formula & symmetry & method & remark & ΔH_mix relative to RuSn8 (P-62m) and RuPb8 (P-62m) [meV per atom] \\
\hline
hexagonal intermetallic RuSnPb7 & #174 & r2SCAN+SOC & doubtful: the cell and its end members may not have kept one structure & 32.10 \\